* reaction Ru(acac)3* → Ru(CH3C(O)CHC(CH2)O)(acac)2* + H* on Ru(0001) precovered with 1.3 acac per nm², 1.59 nm² cell, acac: acetylacetonate: optB88-vdW//rev-vdW-DF2 (remark: the same calculation in rev-vdW-DF2 missed its lab check on clean surfaces' barriers) activation barrier from the adsorbed reactant 0.11 eV, energy of the transition state less that on the clean surface, both relative to the gas 0.58 eV
* reaction MoH2(EtCp)* → MoH(EtCp)* + H* on Mo(110): rev-vdW-DF2 (remark: this method missed its lab check) activation barrier from the adsorbed reactant 0.28 eV